{"compound": "SnC", "space_group": "Pnnm", "method": "SevenNet-l3i5 (machine-learned potential)", "remark": "without LO-TO splitting", "top zone-centre optical mode [cm-1]": 1163}
{"compound": "Ga1 In2 P3", "space_group": "#119", "system": "-3% equibiaxial strain in (001)", "method": "DFT-PBE", "remark": "without LO-TO splitting", "top zone-centre optical mode [cm-1]": 349}
{"compound": "Ca1 H2 O2", "system": "freestanding sheet", "method": "PET-OMat-S (machine-learned potential)", "remark": "without LO-TO splitting", "top zone-centre optical mode [cm-1]": 3801}
{"compound": "Mg2 O3 Zn1", "space_group": "#187", "system": "uniaxially strained by +1.2% along [11̄00]", "method": "DFT-PBE", "remark": "without LO-TO splitting", "top zone-centre optical mode [cm-1]": 573}